Computed values

[r2SCAN+rVV10] C7H14O6 [C2]: B/G = 2.03, longitudinal speed of sound = 4.34 km s⁻¹, sound velocity v_T (shear mode) = 2.37 km s⁻¹, Debye sound velocity v_D = 2.64 km s⁻¹, θ_Debye = 401 K, minimal lattice thermal conductivity (k_min) = 1.3 W m-1 K-1